DFT results

DFT-r2SCAN gives near-interfacial O_i defect in an a-Al2O3/a-InGaZnO4 stack (1.5 Å from interface 1 in a-InGaZnO4, bonded to 1 O for q = +2 and to 1 Al + 1 Ga for q = -2) (remark: one site in one model; the glass itself may hold the carrier; includes a wider rearrangement of the stack; not converged with the cell's size; the same calculation in HSE06 missed its lab check) a (+2/+1) charge transition level above the VBM of amorphous InGaZnO4 of 0.11 eV. TASK gives an O vacancy with added H near the interface of amorphous HfO2 on amorphous InGaZnO4 (1.1 Å into the amorphous HfO2 from interface 1) (remark: one site in one model; one charge is only metastable; the passivant doesn't stay bonded at the defect; a nearby site is lower; a lower state of another sort isn't counted; includes a wider rearrangement of the stack; its depth differs with its charge; the same calculation in HSE06 missed its lab check) a (+3/+2) charge transition level above the VBM of amorphous InGaZnO4 of 4.72 eV. DFT-HSE06 predicts that V_O with 2 added Cl near the a-SiO2/a-InGaZnO4 interface (a-InGaZnO4 side of interface 1, d = 0.8 Å) (remark: one site in one model; includes a wider rearrangement of the stack; its depth differs with its charge; this method missed its lab check) has a (+2/0) charge transition level above the VBM of amorphous InGaZnO4 of 1.17 eV.